Simulation summary

HSE run on H interstitial in amorphous In-Ga-Zn-O (In:Ga:Zn = 2:2:1), 168-atom sample no. 8 (remark: a learned potential made the glass; not checked against measurements; the RPA puts such levels lower in energy) finished: conduction band minimum minus the (+1/-1) transition level from the lowest formation energy over sites in each charge state (only the hydride included for -1) = -0.78 eV, thermodynamic (+1/-1) level measured downwards from the conduction band minimum, with the site optimized separately for each charge state = -0.60 eV
HISS run on interstitial O in amorphous InGaZnO4 (cooled at 3 K/ps), at a site where it rests at charge 0 as a peroxide ion, with O bonded to Zn at 2.05 Å, In at 2.24 Å, In at 2.26 Å, and O bonded to In at 2.13 Å, In at 2.17 Å (remark: a learned potential made the glass; not checked against measurements, and a related check on crystals missed; one site in one model; includes a lasting rearrangement of the glass) finished: E_CBM - E(0/2−) = 1.37 eV, E(0/2−) - E_VBM = 2.22 eV
HSE run on O_i in amorphous In₂O₃, at a site where it rests at charge 0 as a peroxide ion, with O bonded to In at 2.13 Å, In at 2.21 Å, and O bonded to In at 2.18 Å, In at 2.28 Å (remark: a learned potential made the glass; not checked against measurements, and a related check on crystals missed; a single hole may be bound too weakly; one site in one model) finished: E_CBM - E(0/−) = -0.17 eV, E_CBM - E(−/2−) = 0.79 eV, E(0/−) - E_VBM = 2.16 eV, E(−/2−) - E_VBM = 1.20 eV
HSE run on N_O in amorphous In-Ga oxide (In:Ga = 1:1), at an O site originally bonded to Ga at 1.81 Å, In at 2.05 Å, In at 2.21 Å (remark: a learned potential made the glass; not checked against measurements, and a related check on crystals missed; a single hole may be bound too weakly; one site in one model) finished: E_CBM - E(+/0) = 0.67 eV, E_CBM - E(0/−) = 0.89 eV, E(+/0) - E_VBM = 1.92 eV, E(0/−) - E_VBM = 1.70 eV